Calculated properties

Crystal & Space group & System & measured & Functional & Remark & Result \\
\hline
Li$_{2}$MnSnS$_{4}$ & I$\bar{4}$2m & - & - & PBE & doubtful: it includes the strain energy of another functional's geometry & formation energy -0.84 eV/atom \\
RuIrCo & P3m1 & uniaxial [11$\bar{2}$0] strain of +1% & - & PBEsol & - & mean transverse strain -0.230 % \\
W$_{3}$SnSSe$_{7}$ & P3m1 & (0001) in-plane biaxial strain of -2.4%, no out-of-plane cell relaxation & - & GFN1-xTB (tight binding) & doubtful: it relaxed to a cell whose proportions differ from the given one's by over 8% & theoretical band gap 0.00 eV \\
ScInN2 & Pm & +1.5% uniaxial strain along [100] & - & PET-OMat-S (machine-learned potential) & - & volume 12.4 Å³/atom \\
Cr2AlVSe6 & R3, No. 146 & cell parameters taken from Cr2AlNbSe6 & - & PBEsol & - & mean distance to the nearest neighbour 2.507 Å; mean distance from the V site to its 8 nearest neighbours 2.624 Å \\
germanium (Ge) & R$\bar{3}$ & pressure: 8 GPa & - & CHGNet 0.3.0 (machine-learned potential) & - & enthalpy relative to the diamond structure -107.8 meV/atom \\
ilmenite sodium bismuthate(V) & - & pressure: 3 GPa & NaBiO3 (R-3) at ambient pressure: band gap = 2.53 eV & PBE & doubtful & theoretical band gap 1.20 eV \\
Cd$_{2}$Cr$_{3}$O$_{8}$ & P$\bar{1}$ & - & - & PBE+U & - & volume 12.0 Å³/atom \\